- IrWO₄ (space group #109): HISS net magnetic moment μ 0.17 μ_B/atom
- Rb2MnPbS4 (space group I-42m): hybrid DFT (HSE06) (remark: not the ground state) net magnetic moment μ 0.00 μ_B/atom
- VWS₄ (space group #38): vdW-DF-cx net magnetic moment μ 0.07 μ_B/atom
- Ti3Ir2CoAl3 (space group P-62m): r2SCAN+rVV10 net magnetic moment μ 0.05 μ_B/atom
- Li₂ReCl₆ (space group #148): DD-r2SCANH net magnetic moment μ 0.33 μ_B/atom
- PbRuTeO₆ (space group #149): DFT (r2SCAN) net magnetic moment μ 0.22 μ_B/atom
- CoP2O6 (space group P-31m): DFT (LDA) (remark: not the ground state) net magnetic moment μ 0.33 μ_B/atom
- Mg₃Y₂Mn (space group #123): rMS-RPBEl (remark: doubtful: it relaxed to a cell whose proportions differ from the given one's by over 8%) net magnetic moment μ 0.71 μ_B/atom
- NiMoO₃ (space group #148): r2SCAN+rVV10 net magnetic moment μ 0.20 μ_B/atom
- VMnAs (space group #129): optB88-vdW net magnetic moment μ 0.00 μ_B/atom
- CdI2-type vanadium(II) iodide, -1.5% uniaxial deformation along [1-100]: HSE06+D3 net magnetic moment μ 1.00 μ_B/atom
- InSnCrF₆ (space group #143): rVV10 net magnetic moment μ 0.33 μ_B/atom